First-principles data

Ga2AlSb3 (space group I-4m2) by LDA -> atomic volume 27.9 Å³ per atom
zircon-type AsO4Y by LDA -> calculated E_g^dir 3.966 eV